Simulation summary

At the r2SCAN meta-GGA level, BaZn(PO4)F (P21/c) shows a bulk modulus of 58 GPa.
According to r2SCAN meta-GGA, rhombohedral MnB3 (R-3m, #166) has a net moment of 0.00 μB per atom.
At the r2SCAN meta-GGA level, half-Heusler LiGaSn shows a volume of 21.1 Å³ per atom.
At the r2SCAN meta-GGA level, Fe2CoB3 (P-1) shows a largest atomic moment of 2.02 μB, a magnetisation of 1.09 T, a size of the spin polarisation at Fermi level of 47 % and a lead of parallel spins over the best other order of 12 meV per magnetic atom.
At the r2SCAN meta-GGA level, cubic Ti7MoN8 (P-43m, #215) shows a density of 5.90 g/cm³, an energy above competing phases of 35 meV/atom, a cohesive energy of 6.53 eV/atom and a states at Fermi level of 0.44 per eV per atom.
According to r2SCAN meta-GGA, orthorhombic Ni5N (010) (Cmmm, #65) has a surface energy of 0.71 J/m².
At the r²SCAN+U level, triclinic GdTi(BO3)2 (P-1, #2) shows a volume of 10.9 Å³ per atom.
At the HSE06 hybrid DFT level, Ra2MgH2S2 (P-4m2) shows a calculated band gap of 3.48 eV.
According to r²SCAN+rVV10, LiNb2S4 (R-3m) has a bulk modulus of 64 GPa.
As measured, Sn2Ta2O7 (sukulaite, Fd-3m) has a density of 8.33 g/cm³ (synthetic). According to r²SCAN+rVV10, Sn2Ta2O7 (C2/c) has a density of 7.86 g/cm³, an energy above competing phases of 11 meV/atom and a cohesive energy of 6.50 eV/atom.
According to r²SCAN+rVV10, triclinic ZnSn2Se5 (P-1, #2) has a shear modulus of 23 GPa and a Young's modulus of 59 GPa.
At the r2SCAN meta-GGA level, orthorhombic Fe13Cu2Si4 (Cmmm, #65) shows an energy of formation of -0.16 eV per atom.
According to r²SCAN+rVV10, ZnIn2SnN4 (I-42m) has an energy of formation of -0.13 eV per atom.
According to r2SCAN meta-GGA, orthorhombic Zr3AlO (131) (Cmcm, #63) has a surface energy of 1.83 J/m².
According to r²SCAN+rVV10, Rb2TeCl4 (I4/mmm) has a depth of the self-trapped hole's level of 1.37 eV and a hole self-trapping energy of 0.52 eV.
According to r2SCAN meta-GGA, the neutral point defect v(O) in cubic Bi3Ni3O11 (Pn-3, #201) (O-rich) has a defect formation energy of 0.86 eV.